formula  space group  case  theory  remark  result
As-doped layered hexagonal Al0.75Sc0.25N, held flat, with As on 8.33% of anion sites  -  fully relaxed, single Al36Sc12N44As4 SQS  HSE06 on r²SCAN+rVV10 geometries  not checked against measurements  energy relative to the wurtzite phase 233.9 meV per formula unit
zirconium-doped wurtzite AlN (6.25% of the cation sites) with 2.08% compensating cation vacancies  -  (0001) film, biaxial strain ε = 0%, one Al44Zr3N48 quasirandom cell, lowest-lying unconstrained +P to −P path found, 48 f.u.  DFT (LDA)  not checked against measurements  switching barrier 81.2 meV per formula unit
stibnite Sb2S3  Pnma  W on Sb's site, on the 4c site with 5 S neighbours at a mean 2.70 Å, with the pure elements as reservoirs  rev-vdW-DF2 with HSE06 band edges  not checked against measurements  formation energy with Fermi level in mid gap 0.71 eV; most stable charge with Fermi level in mid gap 2 e
ordered In0.5Ga0.5As  -  In knock-on, ZB with CuAu ordering, 4 As nearest neighbours, 144-atom cell, 0 K, PKA direction [0.59 -0.24 1], 47° off the nearest-neighbour bond, straight-line miss distance 1.1 Å at the As atom 4.7 Å ahead, single run at 13.1 eV  r²SCAN molecular dynamics  -  number of vacant As sites left 0.00; number of vacant Ga sites left 0.00; number of vacant In sites left 1; number of atoms left out of place (interstitial, shifted or on another element's site) 2; number of atoms that took a like atom's site 0.00; final distance of the struck atom from its site 4.1 Å
Ru(0001)-(2×2)-O (hcp hollow, 1/4 ML)  -  band of the rock of CH3 bonded to C (the higher in wavenumber of 2 such; one mode per cell) at the reacting site after the step Pt(MeCp)Me3 → Pt(MeCp)Me2* + Me*, simulation cell of 1.0 nm²  rev-vdW-DF2  not checked against measurements; the product may have lower forms  infrared intensity (per cell, field normal to the surface) 2.4 km/mol
aqueous conversion of [Sb(C6H4O7)(H2O)2]⁻ (roughly square pyramidal, singlet, ligand bound by 1 alcohol O and 2 carboxyl O) to [Sb(C6H5O7)(OH)(H2O)]⁻ (square pyramidal, singlet, ligand bound by 1 alcohol O and 2 carboxyl O, protonated at carboxyl O)  -  balanced by liquid water; ligand, in any protonation state: citrate  LC-ωPBE-D3(BJ)/SMD//B3LYP-D4 with no outer waters  not checked against measurements  standard Gibbs energy change at 25 °C -5.5 kJ/mol
O vacancy near the o-HfO2(100)/a-SiO2 interface  -  1.8 Å into the orthorhombic HfO2 from interface 1, total charge 0, reaction: the O vacancy + H2 → 2 H on its cations  HISS  one path at one site in one model; an end point may not be fully relaxed; the path dips below its end; not checked against measurements  reaction energy (final less initial state) -1.27 eV
Al2Cu  I4/mcm  freestanding 1.1-nm-thick (100)-oriented thin film, [010] transport at 300 K, 11-atomic-layer slab with two Al-terminated surfaces, each cleaved 1.09 Å above the underlying Al layer, top side carrying an ordered F adlayer of 3.5 × 10¹⁴ atoms/cm²  PBEsol on rescaled r²SCAN geometries  not checked against measurements; partly reconstructed from the ideal cut  ballistic conductance per width (Fermi level shifted by -0.2 eV) 9.98 G₀/nm; ballistic conductance per width (Fermi level shifted by -0.1 eV) 10.4 G₀/nm; ballistic conductance per width (Fermi level shifted by +0.1 eV) 10.1 G₀/nm; ballistic conductance per width (Fermi level shifted by +0.2 eV) 10.2 G₀/nm
vapor-phase conversion of WCl5 and GeH4 into WHCl4 and GeH3Cl by exchange of ligands  -  -  r²SCAN-D4//ωB97X-D3(BJ)  not checked against measurements; strong spin-orbit coupling is left out  activation enthalpy at 298 K (from separated reactants, doublet path) 74.4 kJ/mol
SiI(CH3)2(N(CH3)2) + HI → SiI2(CH3)(N(CH3)2) + CH4 (gas phase)  -  -  ωB97M-V//ωB97X-D3(BJ)  -  reaction enthalpy at 298 K -73.5 kJ/mol; Gibbs energy of reaction at 100 °C and 1 bar -72.4 kJ/mol; Gibbs energy of reaction at 200 °C and 1 bar -71.6 kJ/mol; Gibbs energy of reaction at 300 °C and 1 bar -70.6 kJ/mol; Gibbs energy of reaction at 400 °C and 1 bar -69.4 kJ/mol
V_O–N complex near the a-SiO2/a-InGaZnO4 interface  -  z = 6.3 Å into amorphous InGaZnO4, with z = 0 at interface 2  HISS  one site in one model; an unsure charge correction; a lower structure may be missing; includes a wider rearrangement of the stack; not checked against measurements  binding energy (positive if bound) relative to a free N atom (charge +2 before and after) 2.11 eV
Al3Ru2  I4/mmm  tin diffusion by exchange with a vacancy, substitutional on the Al site, paired with V_Al  DFT (r2SCAN)  -  Bader charge of Sn (in the lowest state) 0.49 e; magnetic moment of Sn (in the lowest state) 0 μB; relaxation volume (in the lowest state) 0.4 Å³; shortest Sn-Ru distance (in the lowest state) 2.63 Å; shortest Sn-Al distance (in the lowest state) 2.92 Å
O_i in a-In-Zn-O (In:Zn = 1:3)  -  site mean  HISS  a learned potential made the glass; not checked against measurements; it may sooner change its charge at most sites; a lower hop is often missed  lowest single-hop barrier (charge 0, the O-O bond passes to another pair of O) 1.81 eV
amorphous indium-zinc oxide (1:5 In:Zn)  -  O atom (bonded to 4 Zn at 1.89 to 2.05 Å), defect-free quenched configuration #5  HSE06 on r²SCAN geometries  such values missed their lab check; a learned potential made the glass  quadrupole coupling C_Q of ¹⁷O -1.93 MHz
4H-CSi  -  Al_C, cubic-like C lattice site (k), N↑ − N↓ = 1 at charge +2 and 2 at charge +1 (moments in μB), local-minimum but not lowest-energy structure at charge +1  DD-r²SCAN  the same atoms are lower as another defect; the spin is unsure  mass-weighted displacement ΔQ between the charge states (+2/+1) 4.04 amu^½ Å; largest displacement of an atom between the charge states (+2/+1) 0.54 Å
wurtzite GaN  P63mc  Fe_Ga–N_i, charge +2, spin 2, about C1 symmetry, nucleus: Fe with 5 N at 1.93 to 2.04 Å, part of the defect and with the most spin  DD-PBE0 on HSE06 geometries  transition-metal guests' couplings missed their lab check; may be spin-contaminated; the orbital term is left out, and may be large  isotropic ⁵⁷Fe hyperfine coupling a -9.81 MHz; axial ⁵⁷Fe hyperfine coupling b (A∥ = a + 2b) 2.38 MHz
amorphous gallium-zinc oxide (1:5 Ga:Zn)  -  O atom (bonded to 2 Ga and 1 Zn; 3.26 Å from the defect) at interstitial H (charge -1; as H on metal; nearest metals Zn at 1.6 Å, Zn at 1.7 Å, Zn at 2.8 Å, Zn at 3.1 Å and Zn at 3.2 Å)  DFT (r2SCAN)  such values missed their lab check; a learned potential made the glass; usually not the lowest form at this charge; includes a lasting rearrangement of the glass; the sign means little, as η is near 1  quadrupole coupling C_Q of ¹⁷O 4.71 MHz; field-gradient asymmetry η 0.91
the reaction SiCl4* → SiCl3* + Cl* on Si-terminated IrSi(011) (axes b < a < c) precovered with 10.2 P per nm²  -  1.57 nm² cell  optB88-vdW//rev-vdW-DF2  the same calculation in rev-vdW-DF2 missed its lab check on clean surfaces' barriers; the surface itself rearranges; the layer rearranges into a higher form than its reference, and a lower one may exist; an adsorbed state may be short-lived; DFT didn't follow the whole path  reverse activation barrier from the separately adsorbed products 0.53 eV
(100) silicon with a 2×1 dimer reconstruction and every dimer atom singly F-terminated  -  etch step (*Si)2SiF2 + Cl2(g) → (*Si)SiClF2 + *SiCl (Cl2 breaking the Si-Si back bond; once the site has reacted with 1 F2), in-plane cell area of 1.18 nm²  rev-vdW-DF2//r²SCAN+rVV10  not checked against measurements; the molecule's second half may instead land elsewhere or escape  reaction energy (from the separated reactants to the product) -2.34 eV
2H-MoS2  -  Cl_S–N_S, 2H polytype, at the measured lattice, charge -1, Cs symmetry, local vibrational mode: the highest of 4  hybrid DFT (HSE06)  -  harmonic wavenumber 600 cm-1
rock salt AlN with Ga on 12.5% of the cation sites and La on 12.5% of the cation sites  -  stress-free, one quasi-random Al36Ga6La6N48 cell  DFT (LDA)  not checked against measurements  lattice constant a 4.284 Å
free-standing Hf0.5Zr0.5O2 slab (parent phase: tetragonal P42/nmc, orientation: (100), cation layers: 8)  -  1 HF adsorbed on each side of the slab per 37 Å² cell, Hf and Zr on alternating planes, indexed to a 3.6 × 3.6 × 5.2 Å bulk cell  LDA on r²SCAN+rVV10 geometries  not checked against measurements  energy of the crystal that it was cut from relative to the bulk monoclinic (P21/c) phase 84.5 meV per cation
C14 Os2Y  -  -  PBEsol + Boltzmann transport  the same calculation in r2SCAN missed its lab check; the phonons aren't converged; the lattice has imaginary phonons at 295 K in one or more functionals; the mean free path is too short for Boltzmann transport to be reliable  phonon-limited resistivity at 295 K (along a) 86.4 μΩ cm; phonon-limited resistivity at 295 K (along c) 47.8 μΩ cm; phonon-limited resistivity at 295 K (averaged over directions) 68.1 μΩ cm
gas-phase conversion of BBr3 to BBr2SCH3 via protonolysis by CH3SH with release of HBr  -  -  CCSD(T)//ωB97X-D3(BJ)  -  reaction enthalpy at 298 K -20.7 kJ/mol
the reaction Si2H6* → 2 SiH3* on Si-terminated NiSi2(111) precovered with 5.2 CH2CHCH2 per nm²  -  1.15 nm² cell  RPBE//rev-vdW-DF2  the surface itself rearranges; the layer rearranges into a lower form than its reference; the layer has a lower arrangement that the search missed; counts from the reactant's rearranged layer; the search may have missed a lower arrangement of the layer; no saddle, and the path may rise further; the reactant is unbound in this method, so this means little  energy of the proposed path's top above the adsorbed reactant 2.96 eV
alpha-quartz SiO2(10-10) carrying 7.6 vicinal silanols per square nanometre  -  band of the rock of CH3 bonded to Si (the highest in wavenumber of 3 such; 3 modes per cell) at the reacting site after the step O-H* + SiMe3(NMe2) → O-SiMe3* + HNMe2, simulation cell of 1.3 nm²  rev-vdW-DF2  such values missed their lab check in r2SCAN+rVV10; the product may have lower forms  harmonic wavenumber (intensity-weighted mean) 847 cm-1
amorphous gallium-zinc oxide (1:2 Ga:Zn)  -  O vacancy holding one H (charge 0; as H on metal; the missing O was bonded to 2 Ga and 1 Zn; nearest metals Zn at 1.6 Å, Ga at 2.0 Å, Ga at 2.6 Å, Ga at 3.2 Å and Zn at 3.2 Å)  HSE06 on r²SCAN geometries  not checked against measurements; a learned potential made the glass; it may ionize in a larger cell; this form is never the stable one in HSE06  standard deviation of the whole ESR pattern from In, Ga and H hyperfine splittings 75.7 mT; standard deviation of the whole ESR pattern from In, Ga and H hyperfine splittings (without the nucleus that adds most) 4.5 mT; participation ratio of the spin (as a share of a cell of about 160 atoms) 0.043
single Zn atom adsorbed at the B step edge (triangular microfacet) of Rh(111)  -  -  transition-state theory on r²SCAN+rVV10 with PBEsol's prefactor  this method missed its lab check on barriers; the slab's magnetism may be an artefact  rate per path of descending the step by a hop (25 °C) 110000 s⁻¹; rate per path of descending the step by a hop (100 °C) 3.2e+06 s⁻¹; rate per path of descending the step by a hop (250 °C) 1.6e+08 s⁻¹; rate per path of descending the step by a hop (400 °C) 1.3e+09 s⁻¹
gaseous MgCl(NMe2)  -  name: chloro(dimethylamido)magnesium  G0W0@ωB97X-D3(BJ)//ωB97X-D3(BJ)  not checked against measurements  binding energy of occupied level 2 (counted from the highest, with levels of like energy grouped) 11.2 eV; binding energy of occupied level 3 (counted from the highest, with levels of like energy grouped) 11.5 eV; binding energy of occupied level 4 (counted from the highest, with levels of like energy grouped) 12.6 eV; binding energy of occupied level 5 (counted from the highest, with levels of like energy grouped) 13.0 eV; binding energy of occupied level 6 (counted from the highest, with levels of like energy grouped) 13.7 eV; binding energy of occupied level 7 (counted from the highest, with levels of like energy grouped) 14.9 eV
amorphous gallium-zinc oxide (5:1 Ga:Zn)  -  O atom (neighbours Ga at 1.87 Å (which has 4 O), Ga at 1.95 Å (5 O), Ga at 2.00 Å (4 O); 1.79 Å from the defect) at an O vacancy with one H 2.9 Å away (charge 0; as H on metal; the missing O was bonded to 3 Ga; the metals nearest to the vacant site are Ga at 1.7 Å, Ga at 1.8 Å, Ga at 2.2 Å, Ga at 3.4 Å and Ga at 3.4 Å)  HSE06 on r²SCAN geometries  a learned potential made the glass; this form is never the stable one in HSE06  net s spin on the atom (in its PAW sphere) 0.008 electrons; net p spin on the atom (in its PAW sphere) 0.063 electrons
the gas-phase protolysis WHCp2Cl + HCl → WCp2Cl2 + H2  -  -  PBE0-D3(BJ)//ωB97X-D3(BJ)  the same calculation in ωB97M-V missed its lab check on transition metals' reaction enthalpies  reaction enthalpy at 298 K -38.2 kJ/mol
amorphous Ga2O3  -  O atom (bonded to 3 Ga; 3.53 Å from the defect) (the lower in shift of 2 such) at interstitial H (charge -1; as a hydroxyl; nearest metals Ga at 2.4 Å, Ga at 2.4 Å, Ga at 2.5 Å, Ga at 3.0 Å and Ga at 3.2 Å)  DFT (r2SCAN)  not checked against measurements; a learned potential made the glass; metals trap two of the electrons; without the cell's charged background, about 0.2 eV higher per unit of positive charge; with the core hole its sign may differ  initial-state O 1s binding-energy shift (relative to its element's mean in the defect-free film) -0.32 eV; initial-state O 1s binding-energy shift (relative to the same atom without the defect) -0.05 eV